Simulation summary

Calculations on a (001)-oriented Hf2MgO5 surface (Cmcm) (terminated by O over HfO, from the bulk band edges) with DFT (r2SCAN) yield an ionization energy of 6.72 eV.
With DFT (r2SCAN), we obtain for a (101)-oriented zircon-type ZrSiO4 surface (terminated by Zr over 2 O, from the bulk band edges) an electron affinity of 1.03 eV.
With hybrid DFT (HSE06), we obtain for the (10-12) surface of Ba2CrNbO6 (P63/mmc) (ending in half a plane of O over Nb, from the bulk band edges) an ionization energy of 6.07 eV.
With r2SCAN+rVV10 with HSE06 band edges, we obtain for a V_Zn center in ZnHgMg2Se4 (I-42m) (remark: further charges may be stable) an emission width at 300 K (electron capture at charge -1) of 0.39 eV.
With DFT (r2SCAN), we obtain for the dilute limit of Y doping in Cu3AsS4 (P-43m) (remark: it replaces As; with a chemical potential of -0.7 eV for the replaced atom) a heat of solution from its element of -5.15 eV.
With DFT (r2SCAN), we obtain for a (0001)-oriented GaInO3 surface (R-3) (terminated by Ga over 3 O) a tensile surface stress averaged over directions of -4.1 N/m.
With r2SCAN with HSE06 band edges, we obtain for an Al_Hf center in barium hexafluorohafnate (BaHfF6) (Cmme) (remark: further charges may be stable) a transition level above valence band (0/-1) of 3.35 eV and a transition level below conduction band (0/-1) of 6.17 eV.
With DFT (r2SCAN), we obtain for P_C–As_Si in 4H-silicon carbide (remark: As_Si–P_C(+2) can rearrange into a lower defect) a metastable transition level above valence band (+2/+1) of 2.09 eV.
Calculations on Te vacancy in AgTeO3 (P21/m) (site 2e at 0.52 0.25 0.68) with r2SCAN with HSE06 band edges yield a transition level above valence band (-3/-4) of 2.62 eV and a transition level below conduction band (-3/-4) of 0.07 eV.
With r2SCAN with HSE06 band edges, we obtain for a P_Si center in Ga2ZnSiAs4 (I-42m) (in the growth that favours it most) a formation energy with Fermi level in mid gap of 1.19 eV.
Calculations on V_O–N_O in IGZO (InGaZnO4) (P2/m) (an ordered alloy) with hybrid DFT (HSE06) (remark: N_O–v_O(+6) may not be converged; N_O(+4) may not be converged) yield a binding energy (positive if they attract) (N_O(+4) + v_O(+2) → N_O–v_O(+6)) of -1.68 eV.
With hybrid DFT (HSE06), we obtain for a (110)-oriented Y3LaO6 surface (Ia-3) (terminated by O over YO, O and 2 La, from the bulk band edges) an ionization energy of 5.23 eV.
With r2SCAN+rVV10 with HSE06 band edges, we obtain for interstitial Li in V2O5 (C2/m) (in equilibrium with the phases into which the crystal would decompose) (remark: further charges may be stable) a formation energy with Fermi level at valence band top (charge +1) of -1.89 eV and a formation energy with Fermi level at valence band top (charge 0) of 0.78 eV.
With hybrid DFT (HSE06), we obtain for a V_Se center in CdYCsSe3 (Cmcm) (site 8f at 0 0.38 0.54) (remark: further charges may be stable) a transition level above valence band (+2/+1) of 1.11 eV, a transition level below conduction band (+2/+1) of 2.03 eV, a transition level above valence band (+1/0) of 1.26 eV and a transition level below conduction band (+1/0) of 1.88 eV.
With DFT (r2SCAN), we obtain for the (110) surface plane of zirconium oxysulfide (ZrOS) (P2_13) (terminated by S over ZrOS) an outer atoms move out from slab middle (S) of 0.04 Å.
With DFT (r2SCAN), we obtain for the (10-10) surface of Ba3Nb6Si4O26 (P-62m) (ending in 2 O over Ba) an outer atoms move out from slab middle (O) of -0.05 Å.
Calculations on a V_Al center in Al4CdSb4S (R3m) (site 3a at 0 0 0.79) with r2SCAN+rVV10 with HSE06 band edges yield a unpaired electrons (charge -1) of 2, a unpaired electrons (charge -2) of 1 and a unpaired electrons (charge -3) of 0.00.
Calculations on a (112)-oriented Cu2Sr3O5 surface (Immm) (terminated by SrO over SrO, from the bulk band edges) with hybrid DFT (HSE06) yield an electron affinity of 1.42 eV.
With r2SCAN+rVV10, we obtain for a (101)-oriented ZrP2S7 surface (Fddd) (terminated by S over S) a surface energy of 0.27 J/m2.
Calculations on an Al_Ge center in Sr3Ge2B6O16 (P-1) with r2SCAN with HSE06 band edges (remark: further charges may be stable) yield a zero phonon line (electron capture at charge 0) of 4.94 eV, a relaxation energy (electron capture at charge 0) of 1.37 eV, a mean phonon energy (electron capture at charge 0) of 94 meV, a lower bound on the Huang Rhys factor (electron capture at charge 0) of 14.7, a classical barrier to nonradiative capture (electron capture at charge 0) of 2.32 eV and an emission peak if radiative (electron capture at charge 0) of 3.57 eV.
Calculations on V_La–Ge_La in A-type lanthanum oxide with DFT (r2SCAN) (remark: Ge_La–v_La can rearrange into a lower defect) yield a binding energy (positive if they attract) (Ge_La(+1) + v_La(-3) → Ge_La–v_La(-2)) of 0.93 eV.
Calculations on a V_S center in hexagonal yttrium oxysulfide (in the growth that favours it most) with r2SCAN with HSE06 band edges (remark: further charges may be stable) yield a formation energy with Fermi level at valence band top (charge +2) of -4.70 eV, a formation energy with Fermi level at valence band top (charge +1) of -2.61 eV and a formation energy with Fermi level at valence band top (charge 0) of 0.37 eV.
Calculations on Ge vacancy in rutile GeO2 (P42/mnm) with hybrid DFT (HSE06) (remark: v_Ge can rearrange into a lower defect) yield a transition level above valence band (-2/-3) of 1.83 eV and a transition level below conduction band (-2/-3) of 1.91 eV.
Calculations on a (10-1)-oriented double perovskite RuHoSr2O6 surface (terminated by O over O and O, from the bulk band edges) with DFT (r2SCAN) (remark: 4f levels left out) yield an ionization energy of 5.39 eV.